Computed values

At the r2SCAN+D3(BJ) level, Cu3Al2InSe6 (C2) (remark: doubtful) shows an orientationally averaged electronic relative permittivity εr,∞ of 6.774 and a polarization-averaged long-wavelength refractive index of 2.603.
According to r²SCAN, a neutral Sn interstitial in Mg6Sn5Bi (C2/m) (24-atom cell, from the pure elements) has a defect formation energy of 1.6 eV.
At the HSE06 level, Au3O4 (001) (#14) (8.1 Å film) shows a DOS near EF (about ±0.2 eV) of 0.405 states/eV per atom.
At the HSE06 level, the neutral point defect Ta_Si (site 3 of 4) in TaSi2C3 (#8) (36-atom cell, from the pure elements) (remark: doubtful: it includes the strain energy of another functional's geometry) shows a defect formation energy of 0.4 eV.
At the PBEsol level, the neutral point defect V_Sb (site 3 of 4) in Al2In3AsSb4 (#44) (30-atom cell, from the pure elements) shows a defect formation energy of 3.3 eV.
According to HSE06, Pb2Co3Ir3Mn3Si (#44) has a heat of formation of -0.3 eV per atom.
According to HSE06, the (10-11) surface of FeRh4Si2 (R-3m) (10.4 Å film) has a DOS near EF (about ±0.2 eV) of 0.275 states/eV per atom, a DOS spin polarization near EF of -16.61 % and a largest atomic spin magnetic moment of 3.574 μB.
At the HSE06 level, the neutral point defect V_La in ZrLaGe (#139) (30-atom cell) shows a DOS near EF (about ±0.4 eV) of 0.920 states/eV per atom.
According to r²SCAN, AlZn2Mg2 (#127) has a heat of formation of 0.0 eV per atom.
According to PBEsol, PtRb2H6 (110) (#225) (6.0 Å film) has a surface formation energy of 0.2 J m⁻².
According to PBEsol, the neutral point defect V_Nb in ordered NbW2.5Mo2.5 (#12) (36-atom cell, from the pure elements) has a defect formation energy of 3.9 eV.
According to PBEsol, the (110) surface of Ti3CoZn2 (P4/mmm) (8.5 Å film) has a surface formation energy of 2.0 J m⁻².
At the LDA level, the point defect S_O in BiCuO2 (#71) (1 in 16) (remark: doubtful: it includes the strain energy of another functional's geometry) shows a ΔE_sub of 2.7 eV.
At the HSE06 level, Al12NiCu3Nb8 (#166) (remark: doubtful: it includes the strain energy of another functional's geometry) shows a heat of formation of -0.5 eV per atom.
According to PBEsol, Sn3BiLa2O6Br3 (#8) has a harmonic average of the effective mass of holes over crystal directions of 1.149 m0 and an energy relative to the composition-weighted average of LaSnO2Br and BiSnO2Br in their Fmm2 forms of -3.709 meV per atom.
According to r²SCAN, Bi3Sn2Cd2Sb (#5) has a DOS near EF (about ±0.4 eV) of 0.092 states/eV per atom and an energy relative to the composition-weighted average of CdSnBi2 and CdSnSb2 in their I-42d forms of -0.450 meV per atom.
According to HSE06, Pt8Ta (001) (#139) (7.8 Å film) has a DOS near EF (about ±0.2 eV) of 0.791 states/eV per atom.
At the rev-vdW-DF2 level, a sheet of HfW2O8 (P-3m1) (1 layer) shows an ionization potential (IP) of 9.1 eV.
According to optPBE-vdW, the neutral point defect Ge_Bi in La6GeBi2Te3 (#12) (36-atom cell, from the pure elements) (remark: doubtful: it includes the strain energy of another functional's geometry) has a defect formation energy of 0.2 eV.
At the PBEsol level, the point defect N_O in Au5Rb7O2 (#71) (1 in 4) (remark: doubtful: the cells may differ in a second way, such as a distortion that only some of them made, so their differences needn't come from the stated change) shows a calculated gap between the highest occupied and lowest unoccupied levels of 0.070 eV.
At the PBEsol level, Ga5Ir6Fe (#12) shows a DOS near EF (about ±0.4 eV) of 0.624 states/eV per atom, a DOS spin polarization near EF of -43.68 % and a largest atomic spin magnetic moment of 3.122 μB.
At the r2SCAN+rVV10 level, the point defect Al_Si (4-fold site) in PdRuSi4 (#166) (25% Al) shows a DOS near EF (about ±0.4 eV) of 0.458 states/eV per atom.
At the TASK level, TaRb2Cl6 (111) (#225) (23.0 Å film) shows a DOS near EF (about ±0.2 eV) of 1.147 states/eV per atom.
According to rev-vdW-DF2, the (100) surface of LaPtGa2Al (Imm2) (12.8 Å film) has a WF of 4.1 eV.